Calculated properties

optPBE-vdW run on Au₅Zn₃ (P4/mmm, no. 123), at 10 GPa finished: volume = 15.8 Å³/atom
r2SCAN-L run on HfZrTi2Ni2Ru2 (P-4m2) finished: density of states within about 0.2 eV of the Fermi level = 0.964 states/eV per atom
HSEsol run on krypton (P6₃/mmc, no. 194), at 2 GPa finished: mean electron effective mass = 0.41 m_e; vs measured: Kr (solid, Fm-3m) at ambient pressure: electron mass 0.5 m_e (from Wannier series of methyl iodide impurity, impurity absorption spectra)
GGA-PBEsol run on Pt₆FeCo₅ (Immm, no. 71), on the lattice of Mn6FeCo5 finished: mean distance to the nearest neighbour = 2.414 Å, mean distance from the Pt site to its 8 nearest neighbours = 2.427 Å